Simulation summary

NiRhCu3 (Cc) was studied in r²SCAN + SOC, where its E_MAE equals 0.021 meV per magnetic atom.

Within r²SCAN + SOC, YCo2In (Pmma) is found to have an E_MAE of 0.16 meV per magnetic atom.

Within r²SCAN + SOC, SrIrO4 (Cmc21) is found to have an E_MAE of 9.8 meV per magnetic atom.

KFeCr2O8 (C2/m) was studied in r²SCAN + SOC, where its E_MAE equals 0.060 meV per magnetic atom.

Within r²SCAN + SOC, Li4CrTaO6 (C2) is found to have an E_MAE of 0.0057 meV per magnetic atom.